Computed values

DFT (r2SCAN) predicts that orthorhombic Sc2NiPt2Cu (Ibam) has a density of electronic states at εF of 0.45 per eV per atom.
r²SCAN+rVV10 predicts that orthorhombic Ba5P4 (Pnma) has an average Bader volume per Ba atom of 28.6 Å^3 and an average Bader volume per P atom of 36.8 Å^3.
r²SCAN+rVV10 gives KHg2AlBr4 (P1) a me* (7° from [100]) of 0.39 m_e, an effective electron mass at 11° to the b* axis of 1.3 m_e and an electron effective mass at 26° from the normal to the ab plane of 2.5 m_e.
r²SCAN+rVV10 gives SrZrSb2 (R3m) a reflectance (λ = 450 nm) of 39 %, a reflectance (λ = 550 nm) of 32 %, a reflectance (λ = 633 nm) of 31 % and a reflectance (λ = 650 nm) of 32 %.
DFT (r2SCAN) gives tetragonal Sr2Rh4PtSn3 (P-4m2) a reflectance (λ = 450 nm) of 48 %, a reflectance (λ = 550 nm) of 52 %, a reflectance (λ = 633 nm) of 54 % and a reflectance (λ = 650 nm) of 55 %.
r²SCAN+rVV10 predicts that monoclinic Rb3KTl2I6 (C2/m) has a mean Bader charge on rubidium atoms of 0.82 e, a mean Bader charge on potassium atoms of 0.83 e, a mean Bader charge on thallium atoms of 0.60 e and a mean Bader charge on iodine atoms of -0.75 e.
r²SCAN+U predicts that trigonal Sr3Fe2TiO9 (P-3m1) has a shear modulus μ of 105 GPa, an E-modulus of 261 GPa, a Poisson's coefficient ν of 0.24, a D_calc of 5.41 g cm⁻³, a bulk modulus of 169 GPa and an elastic anisotropy index Aᵁ of 0.06.
r²SCAN+rVV10 predicts that trigonal InSb4Te7 (P-3m1) has a compression modulus of 34 GPa.